First-principles data

## AgC₂N₃ in Pnma, -3% uniaxial strain parallel to [001]
GW (G0W0 from PBE) results
computed bandgap energy: 5.55 eV

## Hf3TaNb2Au2 in I4mm
DFT-PBEsol results
aggregate compressional wave velocity VP: 3.956 km s⁻¹
polycrystalline shear wave velocity: 1.852 km s⁻¹
Debye characteristic temperature from elastic data: 234.5 K